At the GGA-PBEsol level, Nb8Tl (Fmmm) shows an average volume per atom of 18.0 Å3/atom.
At the DFT-LDA level, BGaTi (P-6m2) shows a computed E_gap of 0.00 eV.
At the LC-ωPBE level, AlAsIn2Sb2 (P3m1) shows an average volume per atom of 29.2 Å3/atom.
According to PET-OMAD-S (machine-learned potential), Ag2CaSe2 (P-3m1) has an E_f of -0.83 eV atom⁻¹.
According to r²SCAN+rVV10, CClO2Si (C2/m) has an effective mass of electrons of 6.64 m_e.
According to GGA-PBEsol, BaO8Si2Sr2Zn (P-3m1) (biaxially strained by -2.25% in the (11-20) plane) has an average volume per atom of 12.7 Å3/atom.
At the r²SCAN level, CaO5PbZr (P-1) shows a cell parameter a of 5.524 Å, a b lattice parameter of 6.346 Å, a cell parameter along the c axis of 7.617 Å, a density ρ of 6.134 g/cm^3 and a mean NN distance of 2.113 Å.
According to HSE12s, O6PbRu2 (P-31m) has an average volume per atom of 13.1 Å3/atom.